Calculated properties

According to LDA, Mg2SeTe in R-3m (remark: doubtful: it includes the strain energy of another functional's geometry) has an energy relative to the P3m1 structure of -16.60 meV/atom.